Calculations on KTaS$_3$ (potassium tantalum sulfide) in Pna2$_1$, No. 33 with r²SCAN+rVV10 yield a volume of 25 Å³ per atom. With r²SCAN+rVV10, we obtain for CuNb2S4 in P3m1 a volume of 18 Å³ per atom. Calculations on CrNd$_2$N$_2$S in Pmmn, No. 59 with HSE06 yield a volume of 17 Å³ per atom. Calculations on the Fe-Ir-Al compound Fe$_2$Ir$_2$Al in I4/mmm, No. 139 with PBE yield a volume of 13 Å³ per atom.